First-principles data

orthorhombic Br2 Cl2 Re1 in No. 43 / r2SCAN+rVV10 / volume: 24.6 Å³/atom
trigonal B9 N9 Sb2 in No. 150 / diffusion Monte Carlo on cohesion (with LDA's fixed nodes, against r2SCAN+rVV10) / correction by diffusion Monte Carlo to the cohesive energy: -0.13 eV per atom
hexagonal As1 Li1 Mo1 S1 in No. 186 / r2SCAN+rVV10 / net magnetic moment: 0.00 μB/atom
La2CuO4 in Cmce / r2SCAN+U, by a search for non-collinear orders / net moment with spins free to turn: 0.00 μB per formula unit
NiFe10O16 in C2221 / r2SCAN+U / largest atomic moment: 3.95 μB / magnetisation: 0.48 T / lead of parallel spins over the best other order: -255 meV per magnetic atom
Na4Mn3SiO7 in P3 / r2SCAN+U / largest atomic moment: 3.92 μB / magnetisation: 0.00 T / lead of parallel spins over the best other order: -103 meV per magnetic atom
hexagonal barium osmium oxide (BaOsO<sub>3</sub>) in No. 194 / r2SCAN / density: 9.11 g/cm³ / energy above competing phases: 50 meV/atom / cohesive energy: 5.68 eV/atom / states at Fermi level: 0.22 per eV per atom
trigonal cobalt tin silicide (CoSnSi<sub>2</sub>) in No. 147 / r2SCAN / formation energy: -0.22 eV/atom
Nb12MnIr3 in Fm-3 / r2SCAN / bulk modulus: 210 GPa
tetragonal iron aluminum germanide (FeAl<sub>2</sub>Ge) in No. 136, (101) face / r2SCAN / surface energy: 1.29 J/m2
Y4FeAs4O in P21/m / r2SCAN+rVV10 / formation energy: -1.81 eV/atom
orthorhombic lutetium copper oxide (LuCuO<sub>3</sub>) in No. 62 / r2SCAN+U / density: 9.09 g/cm³